DFT results

| Crystal | System | Functional | Remark | Result |
|---|---|---|---|---|
| OH-terminated α-cristobalite SiO2(101) with 4.9 single Si-OH groups per nm² | band of the C-H stretch of CH bonded to two C and Hf (5 modes per cell) at the reacting site before the step O-Hf(C5H5)(NMe2)2* → O-HfH(C5H5)(NMe2)* + MeN=CH2 (earlier: HfCp(NMe2)3 binds at O-H and loses NMe2 as HNMe2), cell area 1.6 nm² | GGA-PBEsol | - | ⟨d⟩ of the stretching bonds 1.092 Å |
| β-Si3N4(0001) with 6.0 NH2/nm² and 6.0 NH/nm² | band of the N-H stretch of weakly hydrogen-bonded NH bonded to two Si (one mode per cell) at the reacting site before the step N-H* + Hf(NMe2)4 → N-Hf(NMe2)3* + HNMe2, cell area 1.5 nm² | r²SCAN+rVV10 | - | ⟨d⟩ of the stretching bonds 1.021 Å; Cartesian harmonic force constant k coupling the two atoms along their bond 38.1 eV/Å²; H···N hydrogen bond distance 2.24 Å |
| clean Si(001)-2×1 | band of the Si-C stretch of CH3 bonded to Si (mixed with the wag of SiH2 bonded to C and Ge; one mode per cell) at the reacting site after the step SiH3CH3(g) → SiH2CH3* + H* (at neighbouring atoms of two dimers in one row (bare Si and bare Ge)), 2.4 nm² cell | rev-vdW-DF2 | the product may have lower forms | ⟨d⟩ of the stretching bonds 1.883 Å |